corundum-type gallium sesquioxide, W_{i}
functional: G₀W₀@r²SCAN + r²SCAN relaxation energies
remark: a lower state may be missing; spin-orbit coupling matters here, and is left out; less sure for a partly filled d or f shell; an unsure finite-size correction; the host's gap may be too narrow; not converged with the cell's size; not checked against measurements
charge-state transition level (6+/5+) referenced to the VBM: 2.29 eV
charge-state transition level (5+/4+) referenced to the VBM: 2.59 eV

pair of neutral Fe and Hg atoms in vacuum, head-on impact, CM-frame energies, lowest electronic state obtained
functional: scalar-relativistic PBE0
remark: not checked against measurements
classical turning point at 1000 eV: 0.655 Å
classical turning point at 3000 eV: 0.4767 Å

the gas-phase reaction AlMe2(NEtMe) → AlMe(NEtMe) + Me
functional: r²SCAN-D4//PBE0-D3(BJ)
remark: not checked against measurements
DH_298 (bond dissociation enthalpy): 321.9 kJ/mol

amorphous SiOCN with 11 at.% H (Si40O40N18C10H14 model), reaction Si-C + H2O → Si-OH + H-C of one molecule with one Si-C bond, initial state with the molecule next to the bond, one site chosen for a low-lying TS, bond length 1.98 Å, attacked Si neighbors: 3 O + 1 C, leaving C neighbors: 2 H + 2 Si, angles to the bond: 101°, 102°, 140°
functional: r²SCAN+rVV10
remark: the glass is a bond-switching model
r(Si_attacked–C_leaving): 2.06 Å
internuclear distance r between the attacked silicon and the oxygen of the attacking molecule: 1.84 Å
separation of the migrating hydrogen from the molecule-derived oxygen: 0.98 Å
leaving C–transferred H separation: 2.26 Å

zinc-blende boron monoarsenide, Co_{B}
functional: HSE06
remark: less sure for a partly filled d or f shell; this method missed its lab check
charge-state transition level (0/-) referenced to the VBM: 0.54 eV
charge-state transition level (0/-) under the CBM: 1.28 eV

gas-phase dissociative electron attachment e⁻ + 1,2,4,5-C6H2F4 → C6HF4⁻ (SMILES Fc1[c]c(F)c(F)cc1F) + H, parent molecule: 1,2,4,5-tetrafluorobenzene
functional: B2GP-PLYP-D3(BJ)//ωB97X-D3(BJ)
remark: not checked against measurements
thermodynamic threshold energy at 0 K: 2.05 eV

host Zn-O bond close to the interface of an amorphous HfO2 film on amorphous InGaZn4O7, 0.2 Å into the amorphous HfO2 from interface 1, total charge 0, reaction: Zn-O + H2 → Zn-H + H-O
functional: HSE06
remark: one path at one site in one model; an end point may not be fully relaxed; not checked against measurements
E_a,rev: 1.06 eV

H3PO4-mediated splitting of the Hf–O bond in the Hf(OH)3-OSi(OH)3 cluster model of hafnium silicate in aqueous media, 3 added explicit waters, c(etchant) = 1 mol/L, via initial addition of the new group to the metal
functional: PBE0-D3(BJ)/SMD//B3LYP-D4
remark: this method missed its lab check; includes the metal's uptake of water; the metal may hold too few waters; forms with a further bridge, which can be much lower, were left out
G_rel of the reactant complex (RC) at 25 °C, with the infinitely separated reactants set to zero: -59.4 kJ/mol
ΔG of TS1 for Hf-O bond formation at 25 °C with respect to the separate reactants: -26.6 kJ/mol
free energy of intermediate 1 (bond not yet cleaved, new ligand other than water bound to the metal) at 25 °C with respect to the separated reactants: -82.2 kJ/mol
ΔG of the second intermediate vs. separated reactants (bond intact, new ligand other than H2O on the metal, 25 °C): -56.5 kJ/mol
ΔG(separated reactants → Hf-O cleavage TS3) at 25 °C: -30.1 kJ/mol
G_rel of the product complex (25 °C, reference: infinitely separated reactants): -49.6 kJ/mol

elemental ruthenium (Ru) (space group #194), (30-31)-oriented surface, vicinal, unreconstructed, terrace plane: (10-10), terrace termination: short d_12, edge termination: 2nd lowest PBEsol energy, min. CN: 6 (Ru)
functional: r²SCAN+rVV10 on rescaled PBEsol geometries
remark: not checked against measurements; run without spin, though a magnetic state lies lower
work function: 4.53 eV
experimental value: Ru (hcp, P63/mmc): work function = 4.71 eV (298 K)

Ta((CH3)3CN)(N(CH3)2)3(NH2) adsorbed on N-terminated ε-TaN(10-11)
functional: optB88-vdW//rev-vdW-DF2
remark: the same calculation in rev-vdW-DF2 missed its lab check
formation energy (reference phases: Ta(s), CH4(g), NH3(g), H2(g)): 2.26 eV

aqueous conversion of [As(C2O4)(OH)] (trigonal pyramidal, singlet, ligand bound by 2 carboxyl O) to [As(C2O4)(OH)(H2O)] (seesaw, singlet, ligand bound by 2 carboxyl O), balanced by liquid water; ligand, in any protonation state: oxalate
functional: ωB97M-V/SMD//B3LYP-D4 with no outer waters
remark: not checked against measurements
standard Gibbs energy change at 25 °C: 12.1 kJ/mol

clean (110) facet of W, reaction [C5H4N]* + Mo(CO)6 → [C5H4N]Mo(CO)5* + CO at a full inhibitor layer of pyridine (bound by pyridine → C5H4N* + ½ H2; 4.7 per nm²), less one molecule per cell,, 1.48 nm² supercell
functional: optB88-vdW//r²SCAN+rVV10
remark: not checked against measurements; from a constrained structure, not a true saddle; other bonds change too; the top may be a constrained point on the way into the layer
E_TS relative to the separated reactants: 0.86 eV

pseudomorphic Nb/Au(110), 3 monolayers
functional: r²SCAN+rVV10
work function Φ: 3.62 eV
closest film–substrate contact to Au, first film layer: 2.85 Å
q_Bader per atom (first layer): 0.77 e
top-layer spin magnetic moment per atom (Hirshfeld, absolute value): 0.36 μ_B
surface-layer d-band centre with respect to the Fermi level: 0.72 eV

InGaZnO4 in the amorphous state, O atom (bonded to 3 In; 3.34 Å from the defect) at an O vacancy (charge 0; the missing O was bonded to 1 In, 1 Ga and 1 Zn; nearest metals Ga at 1.7 Å, Zn at 1.8 Å, In at 2.4 Å, Zn at 3.2 Å and In at 3.4 Å)
functional: r2SCAN
remark: such values missed their lab check; a learned potential made the glass
C_Q(¹⁷O): 4.91 MHz
electric-field-gradient (EFG) asymmetry η: 0.48

gaseous GeCl2(C2H4)
functional: PBE0-D3(BJ)
μ: 3.51 D
E_HOMO: -7.52 eV
computed HOMO-LUMO energy gap: 5.40 eV
ZPE: 145.1 kJ/mol
standard absolute molar entropy, 298 K: 390 J/(mol K)
harmonic frequency of the mode with the highest IR intensity: 357 cm⁻¹

amorphous Al2O3 film on amorphous InGaZn4O7, O atom (bonded to 1 H at 0.97 Å, 1 Al at 1.80 Å and 1 Zn at 2.01 Å; bonded to the added H; 0.1 Å into the amorphous InGaZn4O7 from the interface) at C on O's site with added H (charge 0; spin moment 1 μB; 1.4 Å into the amorphous InGaZn4O7 from the interface) in a stack
functional: PBEsol ΔSCF on HSE06 geometries
remark: atoms' shifts narrowly missed their lab check; one small model of the interface; the mean of any spin-split line; includes a wider rearrangement of the stack; a lower structure may be missing
E_B(O 1s, with defect) − E_B(O 1s, same atom without defect): 1.81 eV